First-principles data

With r2SCAN, we obtain for Cu2CdSiS4 (Pmn21) a largest principal value of the r2SCAN BTE lattice thermal conductivity tensor at room temperature of 4.25 W/m-K.